At the PET-OMAD-S (machine-learned potential) level, a neutral Al vacancy (site 3 of 3) in AgAl5 (P4/mmm) (24-atom cell, Al-rich) shows a defect formation energy of 0.7 eV.
According to SG4, a neutral Cu vacancy in Ti<sub>2</sub>Pt<sub>2</sub>Cu<sub>2</sub>InAl (P-4m2) (relative to the pure elements, supercell of 32 atoms) has a defect formation energy of 0.3 eV.
At the MACE-MPA-0 (machine-learned potential) level, a neutral Zr-on-Pt antisite (next to 3 Se and 3 Te) in ZrPtSe2Te2 (P3m1) (36-atom cell, from the pure elements) (remark: doubtful: it includes the strain energy of another functional's geometry) shows a defect formation energy of -1.1 eV.
According to rev-vdW-DF2, a neutral C vacancy (site 6 of 6) in Ta<sub>3</sub>NbV<sub>2</sub>C<sub>6</sub> (P3m1) (relative to the pure elements, supercell of 48 atoms) (remark: doubtful: it includes the strain energy of another functional's geometry) has a defect formation energy of 0.1 eV.
At the rev-vdW-DF2 level, a neutral La vacancy in LaRh<sub>2</sub>P<sub>2</sub> (P4/nmm) (relative to the pure elements, supercell of 40 atoms) (remark: doubtful: it includes the strain energy of another functional's geometry) shows a defect formation energy of 5.1 eV.
At the DFT (r2SCAN) level, neutral antisite Al on the Sb sublattice (site 2 of 2) in Al<sub>7</sub>As<sub>4</sub>Sb<sub>3</sub> (Imm2) (relative to the pure elements, supercell of 28 atoms) shows a defect formation energy of 3.0 eV.
At the SCAN+rVV10 level, a neutral Ta-on-Al antisite (12-fold site) in TaCoAl5 (P4/mmm) (28-atom cell, from the pure elements) (remark: doubtful: it includes the strain energy of another functional's geometry) shows a defect formation energy of -0.4 eV.
According to DFT (PBEsol), neutral Va_{Fe} in Fe1 In1 Mn2 N1 (P4/mmm) (vs. pure elements, 30 atoms/cell) (remark: doubtful: it relaxed to a cell whose proportions differ from the given one's by over 8%) has a defect formation energy of 0.0 eV.
At the PET-OMat-S (machine-learned potential) level, a neutral Si vacancy in LiTiIrSi (F-43m) (relative to the pure elements, supercell of 64 atoms) shows a defect formation energy of 3.8 eV.
According to AM05, a neutral O vacancy (site 1 of 2) in MgZnO2 (Pmc21) (32-atom cell, from the pure elements) (remark: doubtful: it includes the strain energy of another functional's geometry) has a defect formation energy of 4.7 eV.
At the hybrid DFT (HSE06) level, the neutral La self-interstitial in La<sub>3</sub>TlC (Pm-3m) (relative to the pure elements, supercell of 35 atoms) (remark: doubtful: it includes the strain energy of another functional's geometry) shows a defect formation energy of 2.1 eV.
At the r2SCAN+rVV10 level, a neutral N vacancy (site 4 of 4) in Sc<sub>5</sub>Ga<sub>2</sub>N<sub>7</sub> (C2/m) (relative to the pure elements, supercell of 42 atoms) shows a defect formation energy of 3.4 eV.